Crystal & Method & per-defect segregation energy [eV] & Grain-boundary free volume [angstrom] & Resistance-area product [fΩ m²] \\
\hline
Σ17(410) grain boundary in W with B at interstitial site 1 & r2SCAN meta-GGA & -4.64 & 0.355 & 0.9806 \\